Formula; System; Functional; Remark; Zero-point energy contribution to the forward reaction barrier for hydrogen (¹H) [eV]; Zero-point energy correction to the forward activation energy, with deuterium [eV]; ΔE_ZPE,rev (H) [eV]; ΔE_ZPE,rev (D) [eV]; Zero-point vibrational energy (ZPVE) correction to the energy of reaction, with H [eV]; Zero-point energy correction to the reaction energy, with deuterium [eV]
regular O atom near the interface of Al2O3 on cation-terminated In0.5Ga0.5As(001); 0.6 Å into the amorphous Al2O3 from interface 1, the upper cation-terminated (001) face of In0.5Ga0.5As against Al2O3, total charge +1, reaction: H in a bond of the channel → H on the interface's O; r²SCAN; "one path at one site in one model; the bonds that change differ from those named; only H's modes are counted, with one too many at the saddle; not checked against measurements"; -0.001; -0.001; -0.108; -0.076; 0.107; 0.075
Si dangling bond back-bonded to two Si and one O near the HfSiO4/Si(001) interface; 0.7 Å into the Si from interface 1, the upper (001) face of Si against HfSiO4, total charge 0, reaction: Si-H + H′2 → Si-H′ + HH′; r²SCAN; "one path at one site in one model; the products have a lower arrangement; only H's modes are counted; the same calculation in HSE06 missed its lab check"; -0.020; -0.014; -0.062; -0.044; 0.042; 0.030
near-interface Al-Sn bond in amorphous Al2O3/SnO(001); 0.7 Å into the SnO from interface 1, total charge 0, reaction: Al-Sn + HCl → Al-Cl + H-Sn; r2SCAN+rVV10; "one path at one site in one model; only H's modes are counted; not checked against measurements"; -0.081; -0.057; -0.085; -0.060; 0.003; 0.002
regular O atom near the interface of SiO2 on Si0.5Ge0.5(001) strained to Si; 0.5 Å into the amorphous SiO2 from interface 1, total charge +1, reaction: H in a bond of the channel → H on the interface's O; r²SCAN; "one path at one site in one model; the reactants have a lower arrangement; only H's modes are counted; not checked against measurements"; -0.073; -0.052; -0.179; -0.127; 0.106; 0.075
O vacancy close to the interface of polar 4H-SiC surfaces with nitrided SiO2; 5.6 Å into the amorphous SiO2 from interface 1, the Si face, (0001), of 4H-SiC against nitrided SiO2, total charge +1, reaction: Si-H-Si → Si-Si + H on a nearby anion; r²SCAN; "one path at one site in one model; only H's modes are counted; not checked against measurements"; -0.056; -0.040; -0.100; -0.071; 0.044; 0.031
a Ga dangling bond (backed by three N) near the interface of SiO2 on the polar faces of GaN; 0.7 Å into the GaN from interface 1, the Ga face, (0001), of GaN against SiO2, total charge 0, reaction: among the atoms of Ga-F + H2O, a step that breaks Ga-O, Ga-F and O-H and forms Ga-O, Ga-O and F-H; r²SCAN; "one path at one site in one model; a more direct path may be much lower; an end point may not be fully relaxed; may include a change elsewhere in the stack; the path dips below its end; only H's modes are counted, with one too many at the saddle; not checked against measurements"; -0.063; -0.044; -0.004; -0.003; -0.059; -0.042
an O vacancy near the interface of HfO2/SiO2 on Si0.75Ge0.25(001) strained to Si; 2.6 Å into the amorphous SiO2 from interface 1, the upper (001) face of Si0.75Ge0.25 against SiO2, total charge 0, reaction: among the atoms of Si-Si + H2O, a step that breaks Si-H and O-H and forms Si-H and O-H; r²SCAN; "one path at one site in one model; a more direct path may be much lower; only H's modes are counted; not checked against measurements"; 0.006; 0.004; 0.017; 0.012; -0.011; -0.007
a regular Si-N bond near the interface of Si4O5N2 on Si(001); 0.9 Å into the Si from interface 1, total charge 0, reaction: Si-N + H2 → Si-H + H-N; r²SCAN; "one path at one site in one model; only H's modes are counted; not checked against measurements"; -0.068; -0.048; -0.118; -0.083; 0.049; 0.035